Simulation summary

Task: estimate the HSE06@PBE result for ordered Hf0.75Zr0.25Se2 in P-4m2.
Answer: calculated band gap 1.05 eV

Task: estimate the HSE06@PBE result for ordered Sn0.5Ge0.5O2 in Cmmm (+1.6% [100] uniaxial strain, lateral dimensions fixed).
Answer: calculated band gap 2.14 eV

Q: What does DFT (PBE) give for ordered Cd0.5Zn0.5O in P-4m2 (-0.75% [100] uniaxial strain)?
A: The calculated band gap is 0.00 eV.

Q: What does DFT-LDA give for ordered Ge0.1Si0.9 in Imm2 (+6.75% shear, axes [100] and [001])?
A: The calculated band gap is 0.00 eV.

Task: estimate the DFT (PBEsol) result for PtSeTe in P3m1.
Answer: calculated band gap 0.00 eV

Q: What does r2SCAN+rVV10 give for ZrHf2Se3Te3 in P3m1?
A: The calculated band gap is 0.00 eV.

Task: estimate the r2SCAN meta-GGA result for Cu3Au-type Ir3Sc.
Answer: calculated band gap 0.00 eV

Q: What does PBE+rVV10L give for tetragonal CaTiO3 in I4/mcm (+1% biaxial strain in the (001) plane)?
A: The calculated band gap is 2.22 eV.
Experiment gives unstrained CaTiO3 (Pnma) a band gap of 3.62 eV.

Q: What does HSE06@PBE give for CaTlGaN2 in Cm?
A: The calculated band gap is 1.06 eV.

Task: estimate the HSE06@PBE result for Sn2Cs2Cl3I3 in P-4m2.
Answer: calculated band gap 1.30 eV

Q: What does DFT (PBE) give for baddeleyite titania?
A: The calculated band gap is 2.36 eV.
Experiment gives TiO2 (phase not stated) a band gap of 3.0 eV (298 K).

Q: What does HSE06@PBE give for YInN2 in P4/nmm (+0.75% biaxial strain in the (001) plane)?
A: The calculated band gap is 1.70 eV.